First-principles data

* MgHg(SO4)2 (C2/m, #12): r2SCAN m_e* at 13° from [101] 0.76 m_0, effective electron mass in the b direction 0.93 m_0, m_e* at 21° from [10−1] 1.2 m_0
* Cd4Te2SeS (I-42m): r2SCAN+rVV10 ab-plane effective electron mass 0.11 m_0, effective mass of electrons along the crystallographic c axis 0.11 m_0
* Ba5ZrN4F2 (Amm2, #38): r2SCAN effective electron mass in the b direction 0.46 m_0, effective electron mass in the a direction 0.61 m_0, effective mass of electrons along the crystallographic c axis 1.3 m_0
* NiAu2GeO4 (P2/m, #10): r2SCAN+U m_e* (4° from c*) 0.35 m_0, effective electron mass in the b direction 0.58 m_0, m_e* (4° from [100]) 0.81 m_0
* C7H6AgF3N4O3S (P2_1, #4): r2SCAN+rVV10 effective mass of electrons along the crystallographic c axis 1.1 m_0, effective electron mass in the b direction 2.6 m_0, effective electron mass in the a direction 20 m_0
* Cs2EuMgSb2 (P-4m2, #115): r2SCAN+rVV10 ab-plane effective electron mass 0.30 m_0, effective mass of electrons along the crystallographic c axis 0.61 m_0
* LiHgSBr (Pmma, #51): r2SCAN+rVV10 effective mass of electrons along the crystallographic c axis 0.32 m_0, effective electron mass in the a direction 0.39 m_0, effective electron mass in the b direction 0.60 m_0
* C6H18N2O6P2 (P2_1/c, #14): r2SCAN+rVV10 m_e* (5° from [100]) 0.91 m_0, effective electron mass in the b direction 1.1 m_0, m_e* (5° from c*) 1.2 m_0
* Na3Sm2SbTe6 (C2/m): r2SCAN+rVV10 m_e* (4° from c*) 0.69 m_0, m_e* (4° from [100]) 1.0 m_0, effective electron mass in the b direction 1.6 m_0
* LaAgSe2 (Pm, #6): r2SCAN+rVV10 m_e* (7° from [100]) 0.25 m_0, effective electron mass in the b direction 0.49 m_0, m_e* (7° from c*) 0.88 m_0
* C5H10Cl2O2 (Cc): r2SCAN+rVV10 conduction-band effective mass along the [101] axis 0.78 m_0, m_e* at 2° from [10−1] 7.0 m_0, effective electron mass in the b direction 13 m_0
* Ca(HSeO4)2·H2O (P2_1/c, #14): r2SCAN+rVV10 m_e* (6° from [100]) 0.57 m_0, m_e* (6° from c*) 0.64 m_0, effective electron mass in the b direction 0.71 m_0